DFT results

HISS gives the (10$\bar{1}$0) facet of LaAg$_{3}$Sb$_{2}$ (P$\bar{3}$m1) (12.0 Å slab) (remark: doubtful: it includes the strain energy of another functional's geometry) a specific surface energy of 0.8 J/m².